Calculated properties

compound	symmetry	case	method	remark	result
Ta₂Nb₃Ti₂C₇	Cm, No. 8	V_C⁰ (site 3 of 7), 42 atoms per supercell	MS-B86bl	-	DOS within ~0.4 eV of EF 0.319 states/eV per atom
(110)-oriented francium astatide surface	Pm-3m, No. 221	film thickness 6.6 Å	HSE06 hybrid DFT	-	ionization potential (IP) 5.4 eV
MnZr₆Si₂	P-62m, No. 189	-	r2SCAN meta-GGA	-	formation energy per atom -0.5 eV/atom
zinc-blende boron monophosphide	-	-	DFT (PBEsol)	-	median optical transition energy 5.891 eV
Al₃Ga₃N₄As₂	P3m1, No. 156	V_As⁰ (next to 3 Al and 1 Ga), pure-element reservoirs, 36-atom supercell	DFT (PBEsol)	-	defect formation energy -1.0 eV
YSc4	I4/mmm	(110) surface, 9.3 Å film	rMS-RPBEl	-	DOS within ~0.2 eV of EF 2.424 states/eV per atom
(100)-oriented HfLa₄As₅ surface	I4, No. 79	film thickness 18.8 Å	HSE06 hybrid DFT	doubtful: it includes the strain energy of another functional's geometry	surface energy γ 0.9 J/m^2
MgPd₃	Fmmm, No. 69	-	DFT (PBEsol)	-	V/N 15 Å3/atom